Computed values

ZnYLiAs$_2$ (space group P3m1, #156) was studied in DD-RSH-CAM with spin-orbit coupling, where its theoretical DD-RSH-CAM minimum direct gap minus fundamental gap equals 0.81 eV.
Within r²SCAN+rVV10, NF$_3$ (space group P6$_3$mc, #186) is found to have a density of 2.18 g/cm^3 and a cohesive energy (E$_{coh}$) of 2.43 eV atom⁻¹.
Within r2SCAN, Zn$_2$SrN$_2$ (space group P-3m1, #164) is found to have a bulk modulus K of 122 GPa.
Within ensemble Monte Carlo (on r²SCAN's valleys corrected by HSE06), InZnHgAgSeS$_3$ (space group P1, #1) is found to have an electron v$_{avg}$ from x = 0 to 50 nm under an applied field of 100 kV/cm of 3.28 10⁷ cm/s and an electron drift velocity at 100 kV/cm of 1.03 10⁷ cm/s.
Within r²SCAN+U, HfV3O8 (space group Pca21) (remark: the magnetic order is undecided) is found to have a maximum local magnetic moment of 0.85 μ_B, a magnetic polarization J of 0.29 T and a min(E$_{non}$-FM) − E$_{FM}$ of 0.0 meV per magnetic atom.
Mo$_2$WSe$_2$S$_4$ (space group R3m, #160) was studied in HSE06+D3, where its theoretical E$_{gap}$ equals 1.1 eV.
SnIn$_2$CdP$_4$ (space group I-4, #82) (temperature: 300) was studied in Boltzmann equation in r²SCAN, where its directionally averaged lattice contribution to the thermal conductivity at 300 K (DFT, r2SCAN) equals 26.3 W/m·K, its lowest principal lattice thermal conductivity at 300 K from the phonon Boltzmann equation with r2SCAN force constants equals 25.03 W/m·K, its highest-to-lowest directional ratio of lattice thermal conductivity κ$_l$ at 300 K obtained by solving the BTE with r2SCAN force constants equals 1.08, its r2SCAN BTE mode-averaged phonon linewidth normalized by frequency at 300 K equals 0.33 % and its ratio of coherence conductivity κ$_c$ to total lattice thermal conductivity κ$_L$ at 300 K (BTE with the r2SCAN functional) equals 0.31 %.
Within r2SCAN, GaNb$_2$Ti (space group P4$_2$/mmc, #131) is found to have a density of 7.47 g/cm^3, an energy relative to competing phases of 86 meV/atom, a cohesive energy (E$_{coh}$) of 5.35 eV atom⁻¹ and an electronic density of states at the Fermi level N(E$_F$) of 1.14 per eV per atom.
Within r²SCAN+rVV10, AgPdMg$_2$GeSb (space group R3m, #160) is found to have a G of 26 GPa and a Young's modulus E of 70 GPa.
V$_7$SbO$_{20}$ (space group P4/n, #85) was studied in r²SCAN+rVV10, where its theoretical E$_{gap}$ equals 1.2 eV.
Within r2SCAN, ZrSBr (space group F-43m, #216) is found to have a maximum local magnetic moment of 0.24 μ_B, a magnetic polarization J of 0.00 T and a min(E$_{non}$-FM) − E$_{FM}$ of -8 meV per magnetic atom.
Within r²SCAN with the gap of HSE06, with independent particles, Al$_4$Be$_{24}$RuCo$_4$FeSi$_2$ (space group P3m1, #156) is found to have an imaginary refractive index k of the film at 365 nm of 2.48 and a thin-film refractive index (n) at λ = 365 nm of 4.11.
Within optB86b-vdW, BS (space group P6$_3$/mmc, #194) is found to have a mean atomic volume of 14 Å3/atom.
WTaNaKO$_6$ (space group P4bm, #100) was studied in r2SCAN, where its ΔH$_f$ equals -2.6 eV atom⁻¹.
Sn$_2$Cu$_2$La (space group P4/nmm, #129) was studied in r²SCAN, for the best-conducting or the mean polarisation (remark: above a zero of ε1 at 1.53 eV that is too damped to count), where its energy of the first plasmon for the polarisation of highest conductivity or averaged over polarisations equals 13.20 eV.
Within r2SCAN, GeSi$_{11}$C$_{12}$ (101) (space group P-4m2, #115) (remark: may be polar) is found to have a γ$_{surf}$ of 3.4 J m-2.